Simulation summary

MoH2Cp2 adsorbed on Mo(110) precovered with 11.4 H per nm², 1.75 nm² cell / rev-vdW-DF2 (remark: an adsorbed state may be short-lived) / shortest bond from adsorbate Mo to surface Mo: 2.60 Å / shortest bond from adsorbate C to surface Mo: 2.16 Å / shortest bond from adsorbate H to surface Mo: 1.92 Å / longest Mo-C bond length within the adsorbate: 2.52 Å / longest C-C bond length within the adsorbate: 1.51 Å / longest Mo-H bond length within the adsorbate: 1.85 Å
surface-bound MoO2(HCl)N on (001)-oriented, Mo/N-terminated beta-phase Mo2N / rev-vdW-DF2 (remark: some starts fell apart, so it may be short-lived) / shortest bond from adsorbate Mo to surface Mo: 2.62 Å / shortest bond from adsorbate N to surface Mo: 2.10 Å / shortest bond from adsorbate O to surface Mo: 2.01 Å / Mo-Cl bond length within the adsorbate: 2.87 Å / Cl-H bond length within the adsorbate: 1.30 Å / Mo-N bond length within the adsorbate: 1.83 Å
Mo(N(CH3)2)2 on Si-terminated Mo3Si(110) / rev-vdW-DF2 / shortest bond from adsorbate Mo to surface Mo: 2.32 Å / shortest bond from adsorbate Mo to surface Si: 2.62 Å / shortest bond from adsorbate N to surface Si: 1.91 Å / Mo-N bond length within the adsorbate: 2.19 Å / C-N bond length within the adsorbate: 1.48 Å